We ran G0W0@ωB97X-D3(BJ)//ωB97X-D3(BJ) on gaseous MoCl5(NHtBu) (name: (tert-butylamido)pentachloromolybdenum) (remark: not checked against measurements) and found that its binding energy of occupied level 19 counted down from the HOMO, degenerate levels counted once is 16.7 eV, its binding energy of occupied level 20 counted down from the HOMO, degenerate levels counted once is 17.1 eV, its binding energy of occupied level 21 counted down from the HOMO, degenerate levels counted once is 19.4 eV, its binding energy of occupied level 22 counted down from the HOMO, degenerate levels counted once is 23.2 eV, its binding energy of occupied level 23 counted down from the HOMO, degenerate levels counted once is 24.2 eV and its binding energy of occupied level 24 counted down from the HOMO, degenerate levels counted once is 24.4 eV. When gaseous YCl2(OtBu) (name: (tert-butoxo)dichloroyttrium) is calculated with G0W0@ωB97X-D3(BJ)//ωB97X-D3(BJ) (remark: not checked against measurements), the binding energy of occupied level 19 counted down from the HOMO, degenerate levels counted once is 33.8 eV.